Computed values

When NdNiGe (I41md) is calculated with GGA-PBEsol, the enthalpy of formation is -0.74 eV/atom.
We ran r²SCAN on CoW31N48 (Cm) and found that its enthalpy of formation is -0.51 eV/atom.
We ran r²SCAN on Bi2(CN2)3 (R-3c) and found that its enthalpy of formation is 0.23 eV/atom.
When SrTeI6 (R-3) is calculated with r²SCAN, the enthalpy of formation is -0.76 eV/atom.
We ran r²SCAN on InAlO3 (R3c) and found that its enthalpy of formation is -2.53 eV/atom.
We ran r2SCAN+rVV10 on Hg4TeS3 (Pmn21) and found that its enthalpy of formation is -0.18 eV/atom.
When Ba3GeO (R-3c) is calculated with r2SCAN+rVV10, the enthalpy of formation is -1.56 eV/atom.
When Zr14N19 (Cmcm) is calculated with r²SCAN, the enthalpy of formation is -1.72 eV/atom.